Calculated properties

Calculations on the reaction Si-N + HCl → Si-Cl + H-N of one molecule with one Si-N bond in silicon-rich hydrogenated amorphous silicon nitride (SiN:H) with 13% H (modelled as Si52N56H16) (at one 1.75 Å bond picked as typical, with the attacked Si bonded to 1 H and 3 N, and the leaving N to 3 Si at angles of 108° and 133° to the bond, with the molecule beside it, before it reacts) with r²SCAN+rVV10 (remark: the glass is a bond-switching model) yield a net charge on the attacked Si by Bader partitioning of 3.00 e, a Bader charge of the leaving nitrogen of -2.30 e, a Bader charge on the Cl atom of the molecule of -0.32 e and an AIM charge on the hydrogen atom being transferred of 0.30 e. Calculations on the reaction Si-O + NH3 → Si-NH2 + H-O of one molecule with one Si-O bond in glassy Hf₂Si₂O₅N₂ (at one 1.6 Å bond picked as typical, with the attacked Si bonded to 2 O and 2 N, and the leaving O to 1 Si and 2 Hf at angles of 94° and 154° to the bond, in the product) with r²SCAN+rVV10 (remark: a learned potential made the glass; other bonds change too) yield a net charge on the attacked Si by Bader partitioning of 3.14 e, a Bader charge of the leaving oxygen of -1.35 e, a Bader charge on the N atom of the molecule of -1.64 e and an AIM charge on the hydrogen atom being transferred of 0.65 e. With r²SCAN+rVV10, we obtain for the reaction Si-Si + NH3 → Si-NH2 + H-Si of one molecule with one Si-Si bond in amorphous SiOₓ with x = 1.75 (modelled as Si40O70) (at one 2.37 Å bond picked for a low transition state, with the attacked Si bonded to 2 O and 2 Si, and the leaving Si to 3 O and 1 Si at angles of 103°, 112° and 117° to the bond, with the molecule beside it, before it reacts) (remark: the glass is a bond-switching model) a net charge on the attacked Si by Bader partitioning of 2.30 e, a Bader charge of the leaving silicon of 2.21 e, a Bader charge on the N atom of the molecule of -1.27 e and an AIM charge on the hydrogen atom being transferred of 0.45 e. With r²SCAN+rVV10, we obtain for the reaction Si-N + HBr → Si-Br + H-N of one molecule with one Si-N bond in glassy Si₄O₅N₂ (at one 1.75 Å bond picked for a low product, with the attacked Si bonded to 2 O and 2 N, and the leaving N to 3 Si at angles of 88° and 137° to the bond, with the molecule beside it, before it reacts) (remark: a learned potential made the glass) a net charge on the attacked Si by Bader partitioning of 3.18 e, a Bader charge of the leaving nitrogen of -2.32 e, a Bader charge on the Br atom of the molecule of -0.23 e and an AIM charge on the hydrogen atom being transferred of 0.21 e. With r²SCAN+rVV10, we obtain for the reaction Si-CH3 + HBr → Si-Br + CH4 of one molecule with one Si-CH3 bond in methylated silica glass (SiCOH) with three Si atoms per methyl group (simulation cell Si₃₀C₁₀O₅₅H₃₀) (at the top of the barrier for cleaving one typical 1.83 Å bond between the attacked Si center with 3 O and 1 C ligands and a leaving C connected to 3 H and 1 Si at 109, 111 and 112 degrees to that bond) (remark: the glass is a bond-switching model) a net charge on the attacked Si by Bader partitioning of 3.17 e, a Bader charge of the leaving carbon of -0.41 e, a Bader charge on the Br atom of the molecule of -0.62 e and an AIM charge on the hydrogen atom being transferred of 0.03 e. Calculations on the reaction Si-O + CH3OH → Si-OCH3 + H-O of one molecule with one Si-O bond in porous organosilicate glass (SiCOH) with two methyl groups to three Si (modelled as Si27C18O45H54) (at one 1.61 Å bond picked as typical, with the attacked Si bonded to 4 O, and the leaving O to 2 Si at an angle of 143° to the bond, at the transition state) with r²SCAN+rVV10 (remark: the glass is a bond-switching model; the highest of 2 saddles) yield a net charge on the attacked Si by Bader partitioning of 3.26 e, a Bader charge of the leaving oxygen of -1.44 e, a Bader charge on the O atom of the molecule of -1.38 e and an AIM charge on the hydrogen atom being transferred of 0.64 e. With r²SCAN+rVV10, we obtain for the reaction Si-H + H2S → Si-SH + H2 of one molecule with one Si-H bond in hydrogenated amorphous silicon carbide (SiC:H) with 42% H (modelled as Si40C44H60) (at one 1.49 Å bond picked for a low product, with the attacked Si bonded to 1 H and 3 C, and the leaving H to 1 Si, at the transition state) (remark: the glass is a bond-switching model) a net charge on the attacked Si by Bader partitioning of 2.68 e, a Bader charge of the leaving hydrogen of -0.58 e, a Bader charge on the S atom of the molecule of -0.28 e and an AIM charge on the hydrogen atom being transferred of 0.20 e. Calculations on the reaction Si-O + HBr → Si-Br + H-O of one molecule with one Si-O bond in regular-density glassy SiO₂ (structure created by bond switching) (initial state with the molecule next to one 1.64 Å bond chosen for a low-lying TS, where the attacked Si has 4 O neighbors and the leaving O has 2 Si, at 113° to that bond) with r²SCAN+rVV10 (remark: the glass is a bond-switching model) yield a net charge on the attacked Si by Bader partitioning of 3.25 e, a Bader charge of the leaving oxygen of -1.64 e, a Bader charge on the Br atom of the molecule of -0.16 e and an AIM charge on the hydrogen atom being transferred of 0.17 e. With r²SCAN+rVV10, we obtain for the reaction Si-Si + HCl → Si-Cl + H-Si of one molecule with one Si-Si bond in amorphous SiO_x (x = 1.5) in a supercell of composition Si₄₄O₆₆ (at one 2.3 Å bond picked for a low transition state, with the attacked Si bonded to 2 O and 2 Si, and the leaving Si to 3 O and 1 Si at angles of 107°, 108° and 116° to the bond, at the transition state) (remark: the glass is a bond-switching model; other bonds change too) a net charge on the attacked Si by Bader partitioning of 1.92 e, a Bader charge of the leaving silicon of 2.92 e, a Bader charge on the Cl atom of the molecule of -0.56 e and an AIM charge on the hydrogen atom being transferred of -0.54 e. With r²SCAN+rVV10, we obtain for the reaction Si-O + HBr → Si-Br + H-O of one molecule with one Si-O bond in amorphous MgSiO3 (at one 1.64 Å bond picked for a low transition state, with the attacked Si bonded to 4 O, and the leaving O to 2 Si and 1 Mg at angles of 124° and 130° to the bond, before the molecule comes) (remark: a learned potential made the glass) a net charge on the attacked Si by Bader partitioning of 3.24 e and a Bader charge of the leaving oxygen of -1.66 e. Calculations on the reaction Si-O + CH3OH → Si-OCH3 + H-O of one molecule with one Si-O bond in amorphous silicon oxycarbide with 9% C and no H (modelled as Si42C10O64) (at one 1.67 Å bond picked as typical, with the attacked Si bonded to 3 O and 1 C, and the leaving O to 2 Si at an angle of 131° to the bond, with the molecule beside it, before it reacts) with r²SCAN+rVV10 (remark: the glass is a bond-switching model; other bonds change too) yield a net charge on the attacked Si by Bader partitioning of 3.09 e, a Bader charge of the leaving oxygen of -1.62 e, a Bader charge on the O atom of the molecule of -1.25 e and an AIM charge on the hydrogen atom being transferred of 0.66 e.